First-principles data

| formula | space group | system | method | surface energy [J/m2] |
|---|---|---|---|---|
| monoclinic Ag2TeS3(010) | Cc | 11.4 Å film | DFT-HSE06 | 0.2 |